Formula & Symmetry & experimental value & Theory & Result \\
\hline
Ti3Ni2Zn3 & P-62m & - & r2SCAN & crystal density 6.65 g/cm³; energy above the lowest-energy combination of other phases 48 meV per atom; cohesive energy 3.78 eV per atom; total density of states (TDOS) at EF 0.72 per eV per atom \\
Sr2Mg7 & R-3m & - & r2SCAN & crystal density 2.19 g/cm³; energy above the lowest-energy combination of other phases 14 meV per atom; cohesive energy 1.80 eV per atom; total density of states (TDOS) at EF 0.55 per eV per atom \\
Cu3TaTe4 & P-43m & - & r2SCAN+rVV10 & crystal density 6.90 g/cm³; energy above the lowest-energy combination of other phases 229 meV per atom; cohesive energy 3.88 eV per atom \\
Mn2FeB2 & P4/mbm & - & r2SCAN & crystal density 6.97 g/cm³; energy above the lowest-energy combination of other phases 34 meV per atom; cohesive energy 5.03 eV per atom; total density of states (TDOS) at EF 0.52 per eV per atom \\
La16ReO16Se3S8 & Cm & - & r2SCAN & crystal density 5.72 g/cm³; energy above the lowest-energy combination of other phases 166 meV per atom; cohesive energy 6.36 eV per atom \\
Sc4SbTe4 & C2/m & - & r2SCAN & crystal density 5.35 g/cm³; energy above the lowest-energy combination of other phases 8 meV per atom; cohesive energy 4.45 eV per atom; total density of states (TDOS) at EF 0.31 per eV per atom \\
Chevrel phase HoMo6Se8 & - & - & r2SCAN & crystal density 7.42 g/cm³; energy above the lowest-energy combination of other phases 18 meV per atom; total density of states (TDOS) at EF 0.50 per eV per atom \\
Gd12Nb3VO28 & C2/m & - & r2SCAN & crystal density 7.47 g/cm³; energy above the lowest-energy combination of other phases 24 meV per atom; cohesive energy 6.95 eV per atom \\
Sc3S2 & R-3m & - & PBEsol & crystal density 3.50 g/cm³; energy above the lowest-energy combination of other phases 27 meV per atom; total density of states (TDOS) at EF 1.06 per eV per atom \\
Sc7Ni2Te2 & Imm2 & - & r2SCAN+rVV10 & crystal density 4.87 g/cm³; energy above the lowest-energy combination of other phases 7 meV per atom; cohesive energy 4.73 eV per atom; total density of states (TDOS) at EF 0.74 per eV per atom \\
ordered Ba0.25Ca1.75MgO3 & P3m1 & - & PBE0 & crystal density 3.80 g/cm³; energy above the lowest-energy combination of other phases 152 meV per atom \\
zircon-type yttrium orthovanadate & - & density = 4.22 g/cm³ (298 K) & r2SCAN+rVV10 & crystal density 4.28 g/cm³; energy above the lowest-energy combination of other phases -192 meV per atom; cohesive energy 6.78 eV per atom \\
yttrium fluoroselenide & Cmcm & - & r2SCAN & crystal density 4.72 g/cm³; energy above the lowest-energy combination of other phases 12 meV per atom; cohesive energy 5.71 eV per atom \\
Cu3SI & Pnma & - & r2SCAN+rVV10 & crystal density 6.03 g/cm³; energy above the lowest-energy combination of other phases 78 meV per atom; cohesive energy 3.52 eV per atom \\
AgZn3InS5 & P1 & - & r2SCAN & crystal density 4.48 g/cm³; energy above the lowest-energy combination of other phases 15 meV per atom; cohesive energy 3.24 eV per atom \\
AgZnInTe3 & I-42d & - & r2SCAN+rVV10 & crystal density 5.88 g/cm³; energy above the lowest-energy combination of other phases 10 meV per atom; cohesive energy 2.89 eV per atom \\
CALYO & Cmcm & - & r2SCAN & crystal density 4.67 g/cm³; energy above the lowest-energy combination of other phases 27 meV per atom; cohesive energy 6.51 eV per atom \\
AgZn2InPo4 & I-42m & - & r2SCAN+rVV10 & crystal density 7.31 g/cm³; cohesive energy 2.57 eV per atom \\
Sr2La8GeSi5O26 & P1 & - & r2SCAN & crystal density 5.33 g/cm³; energy above the lowest-energy combination of other phases 1 meV per atom; cohesive energy 6.71 eV per atom \\
SrAlSiN3 & P2_1 & SrAlSiN3 (orthorhombic, Cmc21): density = 4.145 g/cm³ (calculated from X-ray cell) & r2SCAN+rVV10 & crystal density 4.21 g/cm³; energy above the lowest-energy combination of other phases 1 meV per atom; cohesive energy 5.68 eV per atom \\
In2TeS4 & I4/m & - & r2SCAN+rVV10 & crystal density 4.51 g/cm³; energy above the lowest-energy combination of other phases 48 meV per atom; cohesive energy 3.38 eV per atom \\
Ag2Bi4Te7 & R-3m & - & r2SCAN+rVV10 & crystal density 7.86 g/cm³; energy above the lowest-energy combination of other phases 31 meV per atom; cohesive energy 2.79 eV per atom \\
AgVAs2Se6 & P1 & - & r2SCAN+rVV10 & crystal density 5.31 g/cm³; energy above the lowest-energy combination of other phases 75 meV per atom; cohesive energy 3.31 eV per atom \\
ordered Sn0.5Ge0.5Te & Pm & - & r2SCAN & crystal density 5.97 g/cm³; energy above the lowest-energy combination of other phases 36 meV per atom; cohesive energy 3.05 eV per atom \\
Sc6SbSe3 & P2_1/m & - & r2SCAN & crystal density 4.66 g/cm³; energy above the lowest-energy combination of other phases 94 meV per atom; cohesive energy 4.71 eV per atom; total density of states (TDOS) at EF 0.61 per eV per atom \\
HfPdGe & P2_1/m & - & r2SCAN & crystal density 11.80 g/cm³; energy above the lowest-energy combination of other phases -123 meV per atom; cohesive energy 5.64 eV per atom; total density of states (TDOS) at EF 0.21 per eV per atom \\
omeiite (OsAs2) & Pnnm & density = 11.19 g/cm³ (marcasite, from X-ray cell) & r2SCAN+rVV10 & crystal density 11.12 g/cm³; energy above the lowest-energy combination of other phases -194 meV per atom; cohesive energy 5.16 eV per atom \\
Li3OsO4 & Cmmm & - & r2SCAN & crystal density 6.60 g/cm³; energy above the lowest-energy combination of other phases 65 meV per atom; cohesive energy 4.77 eV per atom; total density of states (TDOS) at EF 0.32 per eV per atom \\
antiperovskite Mn3GaC & Pm-3m & - & optB86b-vdW & crystal density 7.54 g/cm³; total density of states (TDOS) at EF 0.68 per eV per atom \\
mu-Ta7Ni6 & - & - & r2SCAN & crystal density 14.51 g/cm³; energy above the lowest-energy combination of other phases 13 meV per atom; cohesive energy 6.70 eV per atom; total density of states (TDOS) at EF 0.95 per eV per atom \\
TiMn6Al5 & Immm & - & r2SCAN & crystal density 4.97 g/cm³; energy above the lowest-energy combination of other phases 16 meV per atom; cohesive energy 3.81 eV per atom; total density of states (TDOS) at EF 0.46 per eV per atom \\
NaPtCu & P4/nmm & - & r2SCAN+rVV10 & crystal density 8.79 g/cm³; energy above the lowest-energy combination of other phases 330 meV per atom; cohesive energy 3.68 eV per atom; total density of states (TDOS) at EF 0.28 per eV per atom \\